First-principles data

RPBE//rev-vdW-DF2 predicts that *CH3NH → *CH3 + *NH on the Si-terminated (110) facet of Mo5Si3 (remark: not checked against measurements) has a ΔE_rxn (species adsorbed separately) of -0.23 eV.